First-principles data

1. otherwise Cl-covered Ge(001)-2×1, reaction GeCl4(g) → GeCl3* + Cl* (dissociative adsorption) at the two atoms of one dimer (bare Ge and bare Ge), 2.56 nm² cell: transition-state theory on HSE06-D3(BJ)//r²SCAN+rVV10 with a ωB97M-V cluster correction (remark: r2SCAN+rVV10 missed its lab check on barriers) common logarithm of the barrier-crossing frequency per free site, in s⁻¹, from the gas at 1 Torr and 300 °C 0.4, common logarithm of the barrier-crossing frequency per free site, in s⁻¹, from the gas at 1 Torr and 400 °C 0.6, common logarithm of the barrier-crossing frequency per free site, in s⁻¹, from the gas at 1 Torr and 500 °C 0.7, log10(k/s⁻¹) from the adsorbed state at 300 °C 5.2, log10(k/s⁻¹) from the adsorbed state at 400 °C 6.3, log10(k/s⁻¹) from the adsorbed state at 500 °C 7.0